LiZrPdIn [P4/nmm] was studied in LAK (remark: doubtful: it includes the strain energy of another functional's geometry), where its energy of formation equals -0.38 eV per atom.

Within SCAN, hexagonal Al6FeGa2 [No. 189] (remark: doubtful: it includes the strain energy of another functional's geometry) is found to have an energy of formation of -0.13 eV per atom.

orthorhombic F3IPdRb2 [No. 38] was studied in PBEsol, where its energy of formation equals -1.89 eV per atom.

rhombohedral BeMg6Te7 [No. 146] was studied in HSE06, where its energy of formation equals -0.94 eV per atom.

trigonal BaIr2O6Sr [No. 156] was studied in MS2 (remark: doubtful: it includes the strain energy of another functional's geometry), where its energy of formation equals -1.71 eV per atom.

rhombohedral Al4SSb4Zn [No. 160] was studied in rev-vdW-DF2 (remark: doubtful: it includes the strain energy of another functional's geometry), where its energy of formation equals -0.28 eV per atom.

Within MACE-MPA-0+D3(BJ) (machine-learned potential), orthorhombic Bi2CaO8Sn [No. 71] is found to have an energy of formation of -1.61 eV per atom.

monoclinic Au2In3P2Sb3 [No. 12] was studied in PET-MAD-S 1.6 (machine-learned potential), where its energy of formation equals 0.02 eV per atom.